Calculated properties

| Formula | Case | Method | log10 of the rate constant of the forward reaction in s⁻¹ at 200 °C | log10 of the rate constant of the forward reaction in s⁻¹ at 300 °C | log10 of the rate constant of the forward reaction in s⁻¹ at 400 °C | lg(k_rev/s⁻¹) at 300 °C, site-normalised, unit coverages |
|---|---|---|---|---|---|---|
| reaction RuO(chd)* → Ru(chd)* + O* on Ru(10-15) | chd: 1,3-cyclohexadiene | harmonic transition-state theory on RPBE//rev-vdW-DF2 | 7.4 | 8.5 | 9.3 | 2.5 |